Computed values

Formula & Case & Theory & Remark & Result \\
\hline
vacancy-compensated Sr-doped Pca2₁ Hf0.5Zr0.5O2, Sr on 3.12% of cation sites and vacancies on 1.56% of O sites & biaxially strained (0%) (001) film, single Zr16Hf15SrO63 SQS, coherent polarization reversal by exchange of the polar and nonpolar spacer layers & r²SCAN+rVV10 & - & volume per cation site at the transition state 33.85 Å3; calculated bandgap (at the transition state) 4.28 eV \\
polar orthorhombic (Pca21) HfO2 with Sc on 9.38% of the cation sites and V on 9.38% of the cation sites & stress-free, one quasi-random Hf26Sc3V3O64 cell & r²SCAN+rVV10 & - & average volume per cation 32.95 Å3; mean anion polar displacement (fluorite reference) 0.245 angstrom \\
Hf0.5Zr0.5O2 in the tetragonal P42/nmc phase with 3.12% barium and 6.25% tantalum substitution on the cation sublattice & fully relaxed Zr15Hf14Ta2BaO64 supercell, one special quasi-random structure & r²SCAN+rVV10 & the tetragonal cell is distorted, and is tetragonal only on average & average volume per cation 34.17 Å3 \\
Al0.75Sc0.25N in the flat-layer P6_3/mmc-type hexagonal structure (planarity imposed), cation sites 6.25% occupied by Zr and 2.08% vacant for charge neutrality & epitaxial constraint: wurtzite-phase (0001), biaxial strain +3%, single quasirandom configuration, Al32Sc12Zr3N48 & r²SCAN+rVV10 & - & average volume per cation 21.53 Å3; ratio of lattice constants c/a 1.295; σin-plane, mean (+ tensile, − compressive) -6.2 GPa \\
wurtzite GaN with Be on 16.7% of the cation sites and Hf on 16.7% of the cation sites & stress-free, one quasi-random Ga32Be8Hf8N48 cell & r²SCAN+rVV10 & - & average volume per cation 22.50 Å3; ratio of lattice constants c/a 1.586; mean dimensionless internal parameter, u 0.3834 \\
vacancy-compensated Y-doped Pca2₁ Hf0.5Zr0.5O2, Y on 12.5% of cation sites and vacancies on 3.12% of O sites & in-plane cell vectors of the polar phase's (001) plane scaled by +2% biaxial strain, own orientation of lowest energy, one special quasi-random Hf14Zr14Y4O62 cell & r²SCAN+rVV10 & - & average volume per cation 34.86 Å3; σin-plane, mean (+ tensile, − compressive) 5.1 GPa \\
rock salt Zn0.67Mg0.33O with Ce on 4.17% of the cation sites and compensating vacancies on 4.17% of the cation sites & stress-free, one quasi-random Zn28Mg16Ce2O48 cell & r²SCAN+rVV10 & - & average volume per cation 19.55 Å3 \\
Mg and Zr co-doped wurtzite AlN (16.7% and 16.7% of cation sites, respectively) & (0001)-oriented film at 0% epitaxial strain, biaxial, one Al32Mg8Zr8N48 special quasirandom structure, uniform switching through the hexagonal layered (h-BN-type) phase & r²SCAN+rVV10 & - & volume per cation site at the transition state 20.69 Å3; axial ratio c/a of the saddle-point configuration 1.401; calculated bandgap (at the transition state) 0.97 eV \\
polar orthorhombic (Pca21) Hf0.5Zr0.5O2 with Sc on 12.5% of the cation sites and W on 6.25% of the cation sites & stress-free, one quasi-random Hf13Zr13Sc4W2O64 cell & r²SCAN+rVV10 & - & average volume per cation 33.28 Å3; mean anion polar displacement (fluorite reference) 0.272 angstrom \\
wurtzite GaN with Cr on 25% of the cation sites & stress-free, one quasi-random Ga36Cr12N48 cell & r²SCAN+rVV10 & - & average volume per cation 22.75 Å3; ratio of lattice constants c/a 1.616; mean dimensionless internal parameter, u 0.3782; total spin magnetic moment per cell, from a ferromagnetic starting configuration 36 μB \\
Hf0.5Zr0.5O2 in the orthorhombic Pbcn structure with 6.25% Al and 6.25% Ta substitution on the cation sublattice & in-plane cell vectors of the polar phase's (001) plane scaled by 0% biaxial strain, own orientation of lowest energy, one special quasi-random Hf14Zr14Al2Ta2O64 cell & r²SCAN+rVV10 & - & average volume per cation 36.42 Å3; σin-plane, mean (+ tensile, − compressive) 6.5 GPa \\
Sr/W co-substituted Pca2₁ Hf0.5Zr0.5O2 (Sr on 3.12% of cation sites, W on 3.12% of cation sites) & fully relaxed, one Hf15Zr15SrWO64 SQS, uniform switching through the tetragonal P4_2/nmc structure & r²SCAN+rVV10 & - & volume per cation site at the transition state 34.03 Å3; calculated bandgap (at the transition state) 3.31 eV \\
polar orthorhombic Hf0.5Zr0.5O2 (space group Pca2_1) with 12.5% of the cations replaced by Gd and 6.25% of the anions replaced by F & fully relaxed, one Hf14Zr14Gd4O60F4 SQS, uniform switching through the tetragonal P4_2/nmc structure & r²SCAN+rVV10 & the tetragonal structure is distorted; 4f levels left out & volume per cation site at the transition state 34.63 Å3; calculated bandgap (at the transition state) 4.59 eV \\
HfO2 in the orthorhombic Pbcn structure with 6.25% La and 6.25% Ta substitution on the cation sublattice & in-plane cell vectors of the polar phase's (001) plane scaled by -2% biaxial strain, own orientation of lowest energy, one special quasi-random Hf28La2Ta2O64 cell & r²SCAN+rVV10 & - & average volume per cation 36.19 Å3; σin-plane, mean (+ tensile, − compressive) -2.0 GPa \\
Zr-doped wurtzite Zn0.67Mg0.33O with Zr on 2.08% of cation sites and charge-compensating vacancies on 2.08% of cation sites & unstressed, one Zn30Mg16ZrO48 SQS, +P to −P along the lowest unconstrained path located, 48 f.u. switched & r²SCAN+rVV10 & - & volume per cation site at the transition state 22.71 Å3; axial ratio c/a of the saddle-point configuration 1.344; calculated bandgap (at the transition state) 2.23 eV \\
vacancy-compensated La-doped Pca2₁ ZrO2, La on 6.25% of cation sites and vacancies on 1.56% of O sites & film orientation (001), biaxial strain -1%, one Zr30La2O63 SQS, switching path: uniform, via Pbcm, oxygen through the cation planes & r²SCAN+rVV10 & - & volume per cation site at the transition state 33.63 Å3; calculated bandgap (at the transition state) 3.78 eV \\